compound, symmetry, system, method, remark, result
"SiH(ads) layer on C49-TiSi₂(021) (Si-term., a < c < b)", -, 1.36 nm² cell, RPBE//rev-vdW-DF2, not checked against measurements; the surface itself rearranges, "average formation energy per adsorbate at a coverage of 11.1 nm⁻², relative to gas-phase SiH₄ and H₂ 0.01 eV"
copper (Cu), "Fm3̄m, cubic", "Ta_Cu-B_i pair, 108-site supercell, 2.16 Å apart, sharing 4 host neighbours, B beside 5 Cu", DFT-r2SCAN, -, relaxation volume change ΔV_rel on pairing 0.9 Å³; largest shift in position of any host atom 0.35 Å; Bader charge on Ta 1.22 e; shortest Ta-Cu interatomic distance 2.56 Å; distance of the tantalum atom from its nominal lattice position 0.13 Å; Bader charge on B -0.47 e
F-43m phase of GaAs with Ge-for-As substitution at 6.25% of the As positions (doping level 1.4×10²¹ cm⁻³), -, "periodic array of neutral dopants, at the undoped r2SCAN lattice, no spin-orbit coupling", TASK on r2SCAN geometries, not checked against measurements, calculated undoped host band gap 1.537 eV
indium(III) arsenide (InAs), -, "H on the As site, charge +2, H relaxed off the site, like an interstitial beside a vacancy, no free-carrier scattering, 1e20 defects/cm³", PBEsol (partly with r2SCAN force constants) + T-matrix and Boltzmann transport, the same calculation in r2SCAN missed its lab check on dopants that give free carriers; the host's gap nearly or wholly closes in this functional, phonon thermal conductivity at 300 K with the defect's mass mismatch but unchanged force constants 18.0 W/m·K
a-InGaZnO₄ model prepared by cooling at 270 K/ps, -, "O atom (bonded to 2 Ga and 1 Zn; 2.99 Å from the defect) at an O vacancy holding one H (charge -1; as H on metal; the missing O was bonded to 1 In and 3 Zn; nearest metals In at 1.6 Å, In at 1.8 Å, Zn at 2.0 Å, Zn at 3.6 Å and In at 3.9 Å)", DFT-r2SCAN, "not checked against measurements; a learned potential made the glass; metals trap two of the electrons, and in HSE06 such forms are almost never as stable as charge +1; includes a lasting rearrangement of the glass; without the cell's charged background, about 0.2 eV higher per unit of positive charge; with the core hole its sign may differ", initial-state contribution to the O 1s binding energy shift from the average over O atoms in the defect-free film 0.49 eV; initial-state O 1s core-level binding energy shift relative to the same atom in the defect-free structure -0.08 eV
fluorine-passivated α-Al₂O₃(0001) with 15.3 fluorine atoms per nm², -, "reaction Al* + 3 F* + 2 HCl(g) → Al vacancy + AlFCl2(g) + 2 HF(g) at a top Al atom (originally bonded to 3 O and 3 F), 1.37 nm² cell", ωB97M-V//r2SCAN+rVV10, r2SCAN+rVV10 missed its lab check on which materials etch, energy change of the overall reaction per etched atom 5.10 eV
gaseous VCl3(NHtBu), -, -, PBE0-D3(BJ), -, "dipole moment of the molecule, μ 4.26 D; ε_HOMO -7.46 eV; calculated H-L gap 3.80 eV; ZPVE 373.9 kJ/mol; S⦵(298 K) 485 J/(mol K); harmonic vibrational frequency of the most intense IR band 483 cm^-1"
CH₃OH* → CH₃O* + H* on Ni/Si-terminated NiSi(111), -, -, RPBE//rev-vdW-DF2, not checked against measurements, "energy change of the surface reaction, each species adsorbed on its own -1.34 eV"